Computed values

Formula; Method; Remark; k_edge per path for hopping along the step foot (T = 25 °C) [s⁻¹]; k_edge per path for hopping along the step foot (T = 100 °C) [s⁻¹]; k_edge per path for hopping along the step foot (T = 250 °C) [s⁻¹]; k_edge per path for hopping along the step foot (T = 400 °C) [s⁻¹]
single tungsten adatom at the B-type step edge, with its triangular microfacet, on rhodium (111); transition-state theory on RPBE with PBEsol's prefactor; "the same calculation in r2SCAN+rVV10 missed its lab check on barriers; the adatom is metastable, as it's lower once it enters or rearranges the surface"; 88000; 2.6e+06; 1.2e+08; 1e+09
Cu self-adatom at a close-packed step on Cu(100), W impurities filling alternate edge positions; transition-state theory on r2SCAN+rVV10 with PBEsol's prefactor; "this method missed its lab check on barriers; the added element's arrangement is assumed"; 4.2e+07; 4.1e+08; 5.5e+09; 2.3e+10